Compound, Symmetry, Case, Functional, Remark, Result
dissociative electron attachment to gas-phase TeHCl yielding TeH⁻ + Cl, -, -, r²SCAN-D4//ωB97X-D3(BJ), not checked against measurements, thermochemical threshold at 0 K 0.50 eV
low-density a-InGaZnO4 model with ρ = 4.75 g·cm⁻³, -, "In atom (bonded to 5 O; 3.96 Å from the defect) at an O vacancy (charge 0; the missing O was bonded to 2 In and 1 Zn; nearest metals Zn at 1.6 Å, In at 1.9 Å, In at 2.5 Å, Ga at 3.0 Å and Ga at 3.5 Å)", HSE06 on r²SCAN geometries, "such values missed their lab check, which had only other elements; a learned potential made the glass", quadrupole coupling constant C_Q of ¹¹⁵In 139 MHz
Al, "Fm-3m, #225", "cleavage through a sheet of Hf on Al sites in the (111) plane, Γ_Hf = 3.63 nm⁻² (1 per 4 primitive 2D cells), cell charge q = 0, cleaved between atomic planes spaced by 2.30 Å", r²SCAN, -, "unrelaxed E_sep (opening δ = 2.2 Å) 1.902 J/m^2; ideal work of separation (rigid, fully separated) 2.125 J/m^2"
diamond cubic Si, "Fd-3m, #227", "Au–Sb defect pair (AuSi–SbSi), μ_tot(q = 0) = 2 μB, μ_tot(q = -1) = 1 μB", DD-r²SCAN, "the spin is unsure; such barriers missed their lab check, and real ones can be far lower", "Marcus-theory energy barrier to electron capture, initial charge 0 0.08 eV; Eb (Marcus), hole capture, q = -1 0.62 eV"
selenium-doped GaAs (F-43m) with a dopant concentration of 6.9×10²⁰ atoms/cm³ (3.12% of the arsenic replaced), -, "neutral dopants in a periodic supercell, undoped r2SCAN lattice parameters, without SOC", LAK on r²SCAN geometries, not checked against measurements, ratio of free-electron concentration to dopant concentration 1
the reaction AlClF* → AlF* + Cl* on Al-terminated γ-TiAl(110), -, -, rev-vdW-DF2, this method missed its lab check, forward activation barrier from the adsorbed reactant 0.46 eV
amorphous In-Ga-Zn oxide (In:Ga:Zn = 1:2:1), -, "Ga atom (bonded to 4 O at 1.82 to 1.87 Å) (the higher in coupling of 2 such), defect-free, quenched sample 4", r²SCAN, such values missed their lab check; a learned potential made the glass, C_Q (e²qQ/h) of ⁷¹Ga 11.8 MHz; EFG tensor asymmetry 0.64
single MoS2 sheet, -, "one impact of a neutral 75 eV Ar atom, incident along the normal, aimed at a point 0.1 Å from the middle of the widest gap between the top atoms, on a line that passes 1.73 Å from S at the top and 1.87 Å from S at the top, slab at 0 K, at the moment of the greatest force on the projectile", r²SCAN, "not checked against measurements; one trajectory, not a mean", "potential energy U, with U = 0 for the slab at rest and the projectile infinitely far away 13.06 eV"
CH3NC(CH3)O(a) → CH3C(O)NCH2(a) + H(a) on the Ru(0001) facet, -, -, optB88-vdW//rev-vdW-DF2, not checked against measurements, "surface reaction energy ΔE, each adsorbate in its own cell -0.24 eV"
gas-phase dissociation acac⁻ → CH3CCHC(O)CH3 + O⁻, -, parent molecule: the neutral radical of the acetylacetonato ligand, ωB97M-V//ωB97X-D3(BJ), not checked against measurements, ΔE_diss(0 K) 6.76 eV
Al(CH3CH(CH2)CH3)F(ads) on RhAl(110) (Al/Rh-terminated), -, -, r²SCAN+rVV10//rev-vdW-DF2, the same calculation in rev-vdW-DF2 missed its lab check, "formation energy ΔEf with respect to solid aluminum and gaseous CH4, HF and H2 -0.53 eV"
NbSiAs, "P4/nmm, #129", r2SCAN lattice parameters and atomic positions, r²SCAN + SOC + Boltzmann transport with a constant mean free path, not checked against measurements, "transverse ordinary magnetoresistance Δρ/ρ0 (three-axis mean, B × mean free path = 100 T·nm) 5.0 %; transverse ordinary magnetoresistance Δρ/ρ0 (three-axis mean, B × mean free path = 1000 T·nm) 160 %; three-axis-averaged longitudinal orbital magnetoresistance at Bλ = 100 T·nm 1.7 %; three-axis-averaged longitudinal orbital magnetoresistance at Bλ = 1000 T·nm 23 %"
gaseous PtBr(CO), -, name: bromo(carbonyl)platinum, binary-encounter-Bethe (BEB) theory on Hartree-Fock orbitals with an ωB97M-V threshold, not checked against measurements; Hartree-Fock's electronic state may differ from DFT's, σ_max (total electron-impact ionization) 12.2 Å²; electron ionization (EI) cross-section peak energy 74 eV
"Be,O-codoped wurtzite GaN with 8.33% of the cation sites occupied by Be and 8.33% of the anion sites by O", -, "single-domain, fully relaxed Ga44Be4N44O4 supercell, one special quasi-random structure", r²SCAN+rVV10, not checked against measurements, "e33 piezoelectric coefficient 0.95 C m⁻²; e31 piezoelectric coefficient -0.01 C m⁻²; e15 piezoelectric coefficient -0.12 C m⁻²; piezoelectric stress constant e31,f of a clamped thin film -0.22 C m⁻²"
wurtzite AlN with Yb on 16.7% of the cation sites, -, "stress-free, one quasi-random Al40Yb8N48 cell, single domain", HSE06, not checked against measurements, C11 329 GPa; C12 140 GPa; C13 122 GPa; C33 286 GPa; C44 102 GPa
molybdenum film growth reaction Mo(CH2CHCH2)4(g) + 12 H2O2(g) → Mo(s) + 12 CO2(g) + 22 H2(g), -, -, optB88-vdW//rev-vdW-DF2, "this method missed its lab check, putting depositions too far uphill", "ΔE_elec of reaction -31.52 eV; free energy change of the reaction at 200 °C, 1 bar of each gas -47.66 eV; free energy change of the reaction at 300 °C, 1 bar of each gas -50.16 eV; free energy change of the reaction at 400 °C, 1 bar of each gas -52.69 eV"
gaseous SiF3(NHtBu), -, name: (tert-butylamino)trifluorosilane, ωB97X-D3(BJ), -, ZPE 4.069 eV
gas-phase dissociation SbH2(vinyl)⁺ (rearranged) → SbH(vinyl) + H⁺, -, -, ωB97M-V//ωB97X-D3(BJ), not checked against measurements, ΔE_diss(0 K) 8.69 eV
gas-phase reaction Co(iPr-fmd)2 → Co(iPr-fmd) + iPr-fmd, -, "iPr-fmd: N,N'-diisopropylformamidinato", ωB97M(2)//PBE0-D3(BJ), not checked against measurements, bond dissociation enthalpy (BDE) at 298 K 396.5 kJ/mol
bare TiN(100) surface, -, "ordered monolayer of the phosphonic acid C10H6F17O3P (R-PO(OH)2 → RPO3H* + ½ H2, R = 1H,1H,2H,2H-perfluorodecyl), 2.8 molecules/nm², 1 per cell", rev-vdW-DF2, -, number of gauche defects in the tails 0 per cell; average number of molecule–surface bonds 2 per molecule; average distance from the adsorbate's O to the surface Ti atoms it is bonded to 2.10 Å
w-AlN, -, "Sn at an interstitial site (Sn_{i}), minimum-energy geometry along the jump path", r²SCAN, depends on the cell's size; a rival form or path lies close; not checked against measurements, Ω_rel at q = 0 28.6 Å3
gas-phase reaction Zn(OMe)2 → Zn(OMe) + OMe, -, -, a collision-limit estimate on CCSD(T)//PBE0-D3(BJ), not checked against measurements, "maximum possible log10 k∞ at 200 °C, k∞ in s⁻¹ -21.1; maximum possible log10 k∞ at 300 °C, k∞ in s⁻¹ -14.1; maximum possible log10 k∞ at 400 °C, k∞ in s⁻¹ -9.3"
SiBr_ads → Br_ads + Si_ads on the (110) surface of tungsten, -, -, optB88-vdW//rev-vdW-DF2, the same calculation in rev-vdW-DF2 missed its lab check; the saddle is mainly another motion than the bond's breaking, forward activation barrier from the adsorbed reactant 0.29 eV
CsCu4Se3, P4/mmm, r2SCAN structure, r²SCAN + SOC, -, areal ballistic conductance for transport normal to the (001) plane 0.0709 ×10¹⁵ S/m²; areal ballistic conductance for transport normal to the (100) plane 0.273 ×10¹⁵ S/m²; areal ballistic conductance for transport normal to the (110) plane 0.258 ×10¹⁵ S/m²; areal ballistic conductance for transport normal to the (101) plane 0.260 ×10¹⁵ S/m²; areal ballistic conductance for transport normal to the (111) plane 0.252 ×10¹⁵ S/m²